Q: What does r²SCAN+rVV10 give for Li₉SrPd₃ in C2/m?
A: The volume is 17.7 Å^3/atom.

Task: estimate the DFT-r2SCAN result for Ti4CuGa5 in P4/m.
Answer: shear modulus μ 71 GPa and elastic modulus 180 GPa

Q: What does r²SCAN+rVV10 give for a neutral vacancy on the O sublattice in SrSiTeO₆ in P312 (O-rich conditions)?
A: The E_form is 3.23 eV.

Task: estimate the DFT-r2SCAN result for a (0001) slab of MnTiO₃-I.
Answer: adsorption energy E_ads of H at the r2SCAN level 1.06 eV, DFT-r2SCAN CH₃ adsorption energy 0.94 eV and r2SCAN adsorption energy of H relative to that of CH₃ 0.11 eV

Q: What does DFT-r2SCAN give for Fe3CoIn in Cm?
A: The volume is 13.4 Å^3/atom.

Task: estimate the DFT-r2SCAN result for a (112) slab of TlAg₃Cu₄Al₈Te₁₆ in I-4.
Answer: surface energy γ 0.27 J/m²

Task: estimate the DFT-r2SCAN result for a (110) slab of Ba₂CuO₃ in Immm.
Answer: surface energy γ 0.56 J/m²

Q: What does DFT-r2SCAN give for rutile MnO₂?
A: The shear modulus μ is 119 GPa and the elastic modulus is 309 GPa.

Q: What does HSE06 with spin-orbit coupling where it matters, at 300 K give for tetragonal zircon BiVO₄?
A: The electron density-of-states effective mass (HSE06) is 4.59 m₀.

Q: What does DFT-r2SCAN give for Ca2Pt4AlSi3 in C222 (no spin)?
A: The formation energy from the elements is -1.05 eV/atom.

Task: estimate the DFT-HSE06 result for perovskite PrGaO₃ (remark: without spin-orbit coupling).
Answer: Nv*K* (electrons, HSE06) 1, HSE06 electron effective mass along the lightest direction 0.37 m₀, HSE06 conduction-band effective mass in the heavy-mass direction 0.52 m₀, minimum same-k energy spacing from the lowest conduction band to the next near the conduction band minimum in HSE06 0.57 eV, assured Fermi surface complexity factor for electrons from HSE06 1 and assured electron density-of-states effective mass (HSE06) 0.44 m₀

Task: estimate the r²SCAN+rVV10 result for LiIn₅S₈ in F-43m.
Answer: volume 22.4 Å^3/atom